DFT results

Crystal & Case & Functional & Remark & Core-level Ru 3d5/2 binding energy (from the Fermi level, calibrated to one measured line) [eV] & Core-level Ru 3d5/2 binding-energy shift (relative to the substrate's own line) [eV] \\
\hline
(0001) face of ruthenium with 25% of its hcp hollows filled by oxygen in a 2×2 superstructure & surface Ru atom (bonded to 9 Ru, and to Cl of the adsorbate; 1.2 Å below the adsorbate-free surface's top heavy atom; one of 3 alike) beside reacted SiMe2Cl2 (split into C2H6ClSi (on O and Ru) and Cl (on Ru)), coverage 0.99 per nm² & RPBE ΔSCF on r2SCAN+rVV10 geometries & its lab check passed, but had no case like this; other products may be lower & 279.67 & -0.33 \\